Computed values

Calculations on a neutral tellurium monovacancy in Cu2GaAlTe4 (I-4, no. 82) (Te-rich limit) with r2SCAN+rVV10 yield an energy of formation of 3.0 eV.
Calculations on GeIrO4 (P2/m, no. 10) with r2SCAN yield a bulk modulus of 64 GPa.
Calculations on La7YBi7IO32 (P1, no. 1) with r2SCAN yield a formation energy of -2.1 eV per atom.
Calculations on Nb5WBi2 (P4mm, no. 99) with r2SCAN yield a modulus of rigidity of 22 GPa and an elastic modulus (E) of 59 GPa.
With r2SCAN, we obtain for Rb2Ti6O13 (C2/m) a volume per atom of 13 Å³/atom.
With r2SCAN, we obtain for GaGeVO5 (Pnma, no. 62) a modulus of rigidity of 51 GPa and an elastic modulus (E) of 137 GPa.
With PBEsol, we obtain for Ta3B2C2 (P-6m2, no. 187) a formation energy of -0.7 eV per atom.
With r2SCAN, we obtain for the (001) surface plane of Zr3GaBiN2 (P2_1/m, no. 11) an electron work function of 4.1 eV.
Calculations on BaLaY4O8 (Amm2, no. 38) with r2SCAN yield a formation energy of -3.6 eV per atom.
With r2SCAN+rVV10, we obtain for ZrS2 (zirconium(IV) sulfide) (C2/m, no. 12) a net spin moment of 0.0 μB/atom.
With DD-r2SCANH with spin-orbit coupling, we obtain for KLiTlGaF6 (F-43m, no. 216) a calculated energy band gap of 8.0 eV.
With r2SCAN, we obtain for Mg2MoO5 (C2/m, no. 12) a modulus of rigidity of 31 GPa and an elastic modulus (E) of 78 GPa.